According to DFT (r2SCAN), W₈Ru (space group I4/mmm) has a wavelength (dip in reflectance) of 580 nm and a reflectance (dip in reflectance) of 52 %.
According to r²SCAN+rVV10, CePuAs₂ (space group P4/mmm) has a wavelength (dip in reflectance) of 410 nm and a reflectance (dip in reflectance) of 33 %.
At the DFT (r2SCAN) level, V₆MoRh (space group Cmmm) shows a wavelength (dip in reflectance) of 450 nm and a reflectance (dip in reflectance) of 56 %.
According to DFT (r2SCAN), Na2Sc2Sb2O (space group I4/mmm) has a wavelength (dip in reflectance) of 540 nm and a reflectance (dip in reflectance) of 26 %.
According to DFT (r2SCAN), BaScSi (space group P4/nmm) has a wavelength (dip in reflectance) of 420 nm and a reflectance (dip in reflectance) of 40 %.
At the DFT (r2SCAN) level, Cu₅InSi (space group P4/mmm) shows a wavelength (dip in reflectance) of 510 nm and a reflectance (dip in reflectance) of 46 %.
At the DFT (r2SCAN) level, SrAg₂Sn₂ (space group I4/mmm) shows a wavelength (dip in reflectance) of 690 nm and a reflectance (dip in reflectance) of 35 %.
At the DFT (r2SCAN) level, beta1-Cu₃Al (space group Fm3̄m) shows a wavelength (dip in reflectance) of 500 nm and a reflectance (dip in reflectance) of 11 %.
At the DFT (r2SCAN) level, Mg₃Rh₃Si₈ (space group F4̄3m) shows a wavelength (dip in reflectance) of 520 nm and a reflectance (dip in reflectance) of 42 %.
According to DFT (r2SCAN), IrInGe (space group P4/nmm) has a wavelength (dip in reflectance) of 560 nm and a reflectance (dip in reflectance) of 44 %.
According to DFT (r2SCAN), NiCuAuZn (space group F4̄3m) has a wavelength (dip in reflectance) of 650 nm and a reflectance (dip in reflectance) of 55 %.
According to DFT (r2SCAN), LaRhAl₂ (space group Cmcm) has a wavelength (dip in reflectance) of 500 nm and a reflectance (dip in reflectance) of 46 %.